Q: What does r²SCAN+rVV10 + transition-state theory with a kT/h prefactor give for an O vacancy near the interface of GeO2 on Ge(001) (model 2) (1.5 Å into the Ge from interface 1, total charge 0, reaction: Ge-Ge + H2 → Ge-H + H-Ge) (remark: one path at one site in one model; not checked against measurements)?
A: The log10 of the zero-point-energy-corrected forward reaction frequency in Hz (s⁻¹) at 125 °C is -18.1 and the log10 of the zero-point-energy-corrected forward reaction frequency in Hz (s⁻¹) at 400 °C is -5.2.

Q: What does RPBE + transition-state theory with a kT/h prefactor give for near-interfacial V_O in a stack of nitrided SiO2 on the polar basal planes of 4H-SiC (2.1 Å into the amorphous SiO2 from interface 1, the Si face, (0001), of 4H-SiC against nitrided SiO2, total charge 0, reaction: Si-Si + H2O → Si-OH + H-Si) (remark: one path at one site in one model; not checked against measurements)?
A: The log10 of the zero-point-energy-corrected forward reaction frequency in Hz (s⁻¹) at 125 °C is 4.1, the log10 of the zero-point-energy-corrected forward reaction frequency in Hz (s⁻¹) at 400 °C is 7.9, the decadic logarithm of the ZPVE-corrected rate constant of the reverse reaction in s⁻¹ at 125 °C is -15.6 and the decadic logarithm of the ZPVE-corrected rate constant of the reverse reaction in s⁻¹ at 400 °C is -3.7.